Compound	System	Method	Remark	Core-level Hf 4f7/2 binding-energy shift (relative to the substrate's own line) [eV]	Final-state (screening) part of the Hf 4f7/2 shift (relative to the substrate's own line) [eV]
hydroxylated monoclinic HfO2(-111), with 2.3 terminal OH and 2.3 bridging OH per nm²	surface Hf atom (bonded to 6 O, and to N of the adsorbate; 1.7 Å below the adsorbate-free surface's top heavy atom; one of 2 alike) beside the adsorbed product of the step O-Hf(NEtMe)3* → O-Hf(NEtMe)(NMeCHMe)* + HNEtMe (earlier: Hf(NEtMe)4 binds at O-H and loses NEtMe as HNEtMe), coverage 0.76 per nm²	r2SCAN ΔSCF on r2SCAN+rVV10 geometries	its lab check passed, but had no case like this; the product may have lower forms; less sure, as electrons probably drifted into a level that the hole pulls down; less sure for a transition metal in a compound	-0.16	-0.10